Crystal, Space group, Method, Remark, Result
C16H22O2, "P-1, #2", r2SCAN+rVV10, -, rate of change of the band gap with pressure -152 meV/GPa; calculated change in band gap per unit volumetric strain 1.56 eV; calculated derivative of the smallest direct gap with respect to ln V 1.50 eV; bulk modulus 10.3 GPa
CaFeTi2O6, P42/nmc, r2SCAN+U, -, rate of change of the band gap with pressure -7.1 meV/GPa; calculated change in band gap per unit volumetric strain 1.48 eV; calculated derivative of the smallest direct gap with respect to ln V 1.24 eV; logarithmic derivative of the magnetic moment with respect to volume 0.00; bulk modulus 208 GPa
KPrSiSe4, "P21, #4", r2SCAN+rVV10, 4f levels left out, rate of change of the band gap with pressure -103 meV/GPa; calculated change in band gap per unit volumetric strain 2.47 eV; calculated derivative of the smallest direct gap with respect to ln V 1.38 eV; bulk modulus 24.0 GPa
barium lanthanum copper oxide (BaLa2CuO5), "I4/mcm, #140", r2SCAN, -, rate of change of the band gap with pressure -5.3 meV/GPa; calculated change in band gap per unit volumetric strain 0.63 eV; calculated derivative of the smallest direct gap with respect to ln V 0.51 eV; logarithmic derivative of the magnetic moment with respect to volume 0.13; bulk modulus 119 GPa
C14H7N4O12Rb, "P-1, #2", r2SCAN+rVV10, -, rate of change of the band gap with pressure -8.4 meV/GPa; calculated change in band gap per unit volumetric strain 0.12 eV; calculated derivative of the smallest direct gap with respect to ln V 0.17 eV; bulk modulus 13.8 GPa
CsOsH2Br8, "P-1, #2", r2SCAN+rVV10, -, rate of change of the band gap with pressure -62.9 meV/GPa; calculated change in band gap per unit volumetric strain 0.76 eV; calculated derivative of the smallest direct gap with respect to ln V 1.14 eV; logarithmic derivative of the magnetic moment with respect to volume 0.25; bulk modulus 12.1 GPa
Ba3GeS5, "Pnma, #62", r2SCAN+rVV10, -, rate of change of the band gap with pressure 2.9 meV/GPa; calculated change in band gap per unit volumetric strain -0.13 eV; calculated derivative of the smallest direct gap with respect to ln V -0.23 eV; bulk modulus 43.5 GPa
Na2H2P2O7, "Fddd, #70", r2SCAN, -, rate of change of the band gap with pressure 61.1 meV/GPa; calculated change in band gap per unit volumetric strain -3.54 eV; calculated derivative of the smallest direct gap with respect to ln V -3.82 eV; bulk modulus 57.9 GPa
aluminum tin telluride (Al2SnTe), "I-42d, #122", r2SCAN+rVV10, -, rate of change of the band gap with pressure -18.3 meV/GPa; calculated change in band gap per unit volumetric strain 0.88 eV; calculated derivative of the smallest direct gap with respect to ln V 1.08 eV; bulk modulus 48.4 GPa
PbBi6O4(PO4)4, "P-1, #2", r2SCAN, -, rate of change of the band gap with pressure 7.0 meV/GPa; calculated change in band gap per unit volumetric strain -0.47 eV; calculated derivative of the smallest direct gap with respect to ln V -2.29 eV; bulk modulus 66.4 GPa
Mg2(BO3)F, Pnma, r2SCAN, -, rate of change of the band gap with pressure 52.8 meV/GPa; calculated change in band gap per unit volumetric strain -6.88 eV; calculated derivative of the smallest direct gap with respect to ln V -6.67 eV; bulk modulus 130 GPa
Al2Ge2O7, "C2/c, #15", r2SCAN, -, rate of change of the band gap with pressure 61.8 meV/GPa; calculated change in band gap per unit volumetric strain -7.14 eV; calculated derivative of the smallest direct gap with respect to ln V -7.14 eV; bulk modulus 115 GPa
silver ruthenium fluoride (AgRuF7), "P21/c, #14", r2SCAN+rVV10, -, rate of change of the band gap with pressure -4.6 meV/GPa; calculated change in band gap per unit volumetric strain 0.11 eV; calculated derivative of the smallest direct gap with respect to ln V 0.04 eV; logarithmic derivative of the magnetic moment with respect to volume 0.01; bulk modulus 24.5 GPa
samarium copper sulfide (SmCuS2), "P21/c, #14", r2SCAN, 4f levels left out, rate of change of the band gap with pressure 2.5 meV/GPa; calculated change in band gap per unit volumetric strain -0.20 eV; calculated derivative of the smallest direct gap with respect to ln V -0.20 eV; bulk modulus 83.4 GPa
C4H8N10O4, "P21/c, #14", r2SCAN+rVV10, -, rate of change of the band gap with pressure -28.8 meV/GPa; calculated change in band gap per unit volumetric strain 0.50 eV; calculated derivative of the smallest direct gap with respect to ln V 0.50 eV; bulk modulus 17.2 GPa
ruthenium osmium phosphide (RuOsP4), "P2/m, #10", r2SCAN, -, rate of change of the band gap with pressure 1.4 meV/GPa; calculated change in band gap per unit volumetric strain -0.29 eV; calculated derivative of the smallest direct gap with respect to ln V -1.55 eV; bulk modulus 208 GPa